Simulation summary

binary-encounter-Bethe (BEB) theory on G0W0 levels//ωB97X-D3(BJ) run on gaseous Ru(allyl)I, name: (allyl)iodoruthenium (remark: not checked against measurements) finished: 10 eV total electron ionisation (EI) cross-section = 0.958 Å², 12 eV total electron ionisation (EI) cross-section = 2.86 Å², 15 eV total electron ionisation (EI) cross-section = 5.83 Å², 20 eV total electron ionisation (EI) cross-section = 10.2 Å², 30 eV total electron ionisation (EI) cross-section = 15.9 Å², 50 eV total electron ionisation (EI) cross-section = 19.8 Å²
binary-encounter-Bethe (BEB) theory on Hartree-Fock orbitals with an ωB97M-V threshold run on gaseous V(NCO)4, name: tetrakis(isocyanato)vanadium (remark: not checked against measurements; its ionization threshold is unsure) finished: 10 eV total electron ionisation (EI) cross-section = 0.0373 Å², 12 eV total electron ionisation (EI) cross-section = 0.139 Å², 15 eV total electron ionisation (EI) cross-section = 1.05 Å², 20 eV total electron ionisation (EI) cross-section = 3.47 Å², 30 eV total electron ionisation (EI) cross-section = 9.15 Å², 50 eV total electron ionisation (EI) cross-section = 15.0 Å²
binary-encounter-Bethe (BEB) theory on G0W0 levels//ωB97X-D3(BJ) run on gaseous NiMe2, name: dimethylnickel (remark: not checked against measurements; a ground state's spin is unsure) finished: 10 eV total electron ionisation (EI) cross-section = 0.110 Å², 12 eV total electron ionisation (EI) cross-section = 0.496 Å², 15 eV total electron ionisation (EI) cross-section = 1.52 Å², 20 eV total electron ionisation (EI) cross-section = 3.46 Å², 30 eV total electron ionisation (EI) cross-section = 6.30 Å², 50 eV total electron ionisation (EI) cross-section = 8.86 Å²
binary-encounter-Bethe (BEB) theory on G0W0 levels//ωB97X-D3(BJ) run on gaseous PdI2, name: palladium diiodide (remark: not checked against measurements) finished: 10 eV total electron ionisation (EI) cross-section = 0.559 Å², 12 eV total electron ionisation (EI) cross-section = 2.23 Å², 15 eV total electron ionisation (EI) cross-section = 5.28 Å², 20 eV total electron ionisation (EI) cross-section = 9.15 Å², 30 eV total electron ionisation (EI) cross-section = 13.8 Å², 50 eV total electron ionisation (EI) cross-section = 16.9 Å²
binary-encounter-Bethe (BEB) theory on G0W0 levels//ωB97X-D3(BJ) run on gaseous Al(OSiH3), name: (siloxo)aluminium (remark: not checked against measurements) finished: 10 eV total electron ionisation (EI) cross-section = 0.218 Å², 12 eV total electron ionisation (EI) cross-section = 0.814 Å², 15 eV total electron ionisation (EI) cross-section = 2.17 Å², 20 eV total electron ionisation (EI) cross-section = 4.44 Å², 30 eV total electron ionisation (EI) cross-section = 7.22 Å², 50 eV total electron ionisation (EI) cross-section = 9.04 Å²
binary-encounter-Bethe (BEB) theory on G0W0 levels//ωB97X-D3(BJ) run on gaseous Rh(O2CH), name: (formato)rhodium (remark: not checked against measurements) finished: 10 eV total electron ionisation (EI) cross-section = 0.183 Å², 12 eV total electron ionisation (EI) cross-section = 0.979 Å², 15 eV total electron ionisation (EI) cross-section = 2.54 Å², 20 eV total electron ionisation (EI) cross-section = 5.06 Å², 30 eV total electron ionisation (EI) cross-section = 8.49 Å², 50 eV total electron ionisation (EI) cross-section = 11.4 Å²
binary-encounter-Bethe (BEB) theory on G0W0 levels//ωB97X-D3(BJ) run on gaseous SiBr(OMe), name: bromo(methoxo)silicon (remark: not checked against measurements) finished: 10 eV total electron ionisation (EI) cross-section = 0.0761 Å², 12 eV total electron ionisation (EI) cross-section = 0.779 Å², 15 eV total electron ionisation (EI) cross-section = 2.50 Å², 20 eV total electron ionisation (EI) cross-section = 5.35 Å², 30 eV total electron ionisation (EI) cross-section = 9.14 Å², 50 eV total electron ionisation (EI) cross-section = 11.9 Å²
binary-encounter-Bethe (BEB) theory on G0W0 levels//ωB97X-D3(BJ) run on gaseous GaMe2(vinyl), name: dimethyl(vinyl)gallium (remark: not checked against measurements) finished: 10 eV total electron ionisation (EI) cross-section = 0.0242 Å², 12 eV total electron ionisation (EI) cross-section = 0.775 Å², 15 eV total electron ionisation (EI) cross-section = 2.36 Å², 20 eV total electron ionisation (EI) cross-section = 5.84 Å², 30 eV total electron ionisation (EI) cross-section = 10.6 Å², 50 eV total electron ionisation (EI) cross-section = 14.4 Å²
binary-encounter-Bethe (BEB) theory on G0W0 levels//ωB97X-D3(BJ) run on gaseous SbCl2(NEtMe), name: dichloro(ethylmethylamido)antimony (remark: not checked against measurements) finished: 10 eV total electron ionisation (EI) cross-section = 0.140 Å², 12 eV total electron ionisation (EI) cross-section = 0.899 Å², 15 eV total electron ionisation (EI) cross-section = 3.60 Å², 20 eV total electron ionisation (EI) cross-section = 8.91 Å², 30 eV total electron ionisation (EI) cross-section = 16.2 Å², 50 eV total electron ionisation (EI) cross-section = 21.7 Å²
binary-encounter-Bethe (BEB) theory on G0W0 levels//ωB97X-D3(BJ) run on gaseous Ga(OH)2, name: dihydroxogallium (remark: not checked against measurements) finished: 10 eV total electron ionisation (EI) cross-section = 0.0929 Å², 12 eV total electron ionisation (EI) cross-section = 0.272 Å², 15 eV total electron ionisation (EI) cross-section = 1.04 Å², 20 eV total electron ionisation (EI) cross-section = 2.47 Å², 30 eV total electron ionisation (EI) cross-section = 4.51 Å², 50 eV total electron ionisation (EI) cross-section = 6.53 Å²
binary-encounter-Bethe (BEB) theory on G0W0 levels//ωB97X-D3(BJ) run on gaseous SiH2(NMe2)2, name: bis(dimethylamino)silane (remark: not checked against measurements) finished: 10 eV total electron ionisation (EI) cross-section = 0.434 Å², 12 eV total electron ionisation (EI) cross-section = 1.08 Å², 15 eV total electron ionisation (EI) cross-section = 3.05 Å², 20 eV total electron ionisation (EI) cross-section = 7.80 Å², 30 eV total electron ionisation (EI) cross-section = 14.7 Å², 50 eV total electron ionisation (EI) cross-section = 20.2 Å²
binary-encounter-Bethe (BEB) theory on G0W0 levels//ωB97X-D3(BJ) run on gaseous InMe2(nPr), name: dimethyl(propyl)indium (remark: not checked against measurements) finished: 10 eV total electron ionisation (EI) cross-section = 0.345 Å², 12 eV total electron ionisation (EI) cross-section = 1.03 Å², 15 eV total electron ionisation (EI) cross-section = 3.28 Å², 20 eV total electron ionisation (EI) cross-section = 7.93 Å², 30 eV total electron ionisation (EI) cross-section = 14.5 Å², 50 eV total electron ionisation (EI) cross-section = 19.6 Å²
binary-encounter-Bethe (BEB) theory on Hartree-Fock orbitals with an ωB97M-V threshold run on gaseous FeH2(CO)4, name: tetracarbonyldihydridoiron (remark: not checked against measurements) finished: 10 eV total electron ionisation (EI) cross-section = 0.0739 Å²
binary-encounter-Bethe (BEB) theory on G0W0 levels//ωB97X-D3(BJ) run on gaseous Si(NMe2)(OMe), name: (dimethylamido)(methoxo)silicon (remark: not checked against measurements) finished: 10 eV total electron ionisation (EI) cross-section = 0.379 Å², 12 eV total electron ionisation (EI) cross-section = 1.14 Å², 15 eV total electron ionisation (EI) cross-section = 2.76 Å², 20 eV total electron ionisation (EI) cross-section = 6.36 Å², 30 eV total electron ionisation (EI) cross-section = 11.6 Å², 50 eV total electron ionisation (EI) cross-section = 15.9 Å²
binary-encounter-Bethe (BEB) theory on G0W0 levels//ωB97X-D3(BJ) run on gaseous MoBr, name: molybdenum monobromide (remark: not checked against measurements) finished: 10 eV total electron ionisation (EI) cross-section = 0.653 Å², 12 eV total electron ionisation (EI) cross-section = 2.15 Å², 15 eV total electron ionisation (EI) cross-section = 4.43 Å², 20 eV total electron ionisation (EI) cross-section = 7.13 Å², 30 eV total electron ionisation (EI) cross-section = 10.0 Å², 50 eV total electron ionisation (EI) cross-section = 11.6 Å²
binary-encounter-Bethe (BEB) theory on Hartree-Fock orbitals with an ωB97M-V threshold run on gaseous AsMe2Ph, name: dimethyl(phenyl)arsine (remark: not checked against measurements) finished: 10 eV total electron ionisation (EI) cross-section = 0.670 Å², 12 eV total electron ionisation (EI) cross-section = 1.91 Å², 15 eV total electron ionisation (EI) cross-section = 4.21 Å²